| Crystal | Space group | System | Method | Result |
|---|---|---|---|---|
| Ba₈Nb₄O₂₄Ti₃ | P3̄m1, #164 | carriers: electrons | HSE | effective mass m* of electrons along the axis of smallest mass from the HSE06 hybrid functional 1.07 m_e; assured DOS mass md* for electrons from HSE06 1.60 m_e; HSE06 Fermi surface complexity factor for electrons 1; assured Fermi surface complexity factor for electrons from HSE06 1; smallest HSE06 direct gap between the first and second conduction bands near the band edge 0.04 eV; minimum vertical separation between the two lowest conduction bands near the CBM (HSE06, up to 5 eV) 0.04 eV |
| thortveitite-type In₂O₇Si₂ | - | carriers: electrons | HSE | effective mass m* of electrons along the axis of smallest mass from the HSE06 hybrid functional 0.37 m_e; HSE06 electron effective mass along the heaviest direction 0.43 m_e; assured DOS mass md* for electrons from HSE06 0.38 m_e; HSE06 Fermi surface complexity factor for electrons 1; assured Fermi surface complexity factor for electrons from HSE06 1; minimum vertical separation between the two lowest conduction bands near the CBM (HSE06, up to 5 eV) 3.52 eV |
| BCa₃O₃Sb | P6₃/mmc, #194 | carriers: electrons | HSE | effective mass m* of electrons along the axis of smallest mass from the HSE06 hybrid functional 0.51 m_e; HSE06 electron effective mass along the heaviest direction 1.58 m_e; assured DOS mass md* for electrons from HSE06 1.59 m_e; HSE06 Fermi surface complexity factor for electrons 3.7; assured Fermi surface complexity factor for electrons from HSE06 3.7; smallest HSE06 direct gap between the first and second conduction bands near the band edge 0.09 eV |
| InGaO3 | R-3 | carriers: electrons | HSE | effective mass m* of electrons along the axis of smallest mass from the HSE06 hybrid functional 0.23 m_e; HSE06 electron effective mass along the heaviest direction 0.23 m_e; assured DOS mass md* for electrons from HSE06 0.23 m_e; HSE06 Fermi surface complexity factor for electrons 1; assured Fermi surface complexity factor for electrons from HSE06 1; minimum vertical separation between the two lowest conduction bands near the CBM (HSE06, up to 5 eV) 3.97 eV |
| AgAlTe₂ | I4̄2d, #122 | carriers: electrons | HSE | effective mass m* of electrons along the axis of smallest mass from the HSE06 hybrid functional 0.14 m_e; HSE06 electron effective mass along the heaviest direction 0.15 m_e; assured DOS mass md* for electrons from HSE06 0.14 m_e; HSE06 Fermi surface complexity factor for electrons 0.9; assured Fermi surface complexity factor for electrons from HSE06 0.9; smallest HSE06 direct gap between the first and second conduction bands near the band edge 0.58 eV |